DFT results

- (0 0 1)-oriented NbCoSi surface (P4/nmm, No. 129), film 6.2 angstroms in thickness: vdW-DF-cx density of states N(E) averaged over approximately E$_F$ ± 0.2 eV 0.755 states/eV per atom
- (11-20)-oriented MgScS$_2$ surface (R-3m, No. 166), film 7.2 angstroms in thickness: r2SCAN+rVV10 density of states N(E) averaged over approximately E$_F$ ± 0.2 eV 0.714 states/eV per atom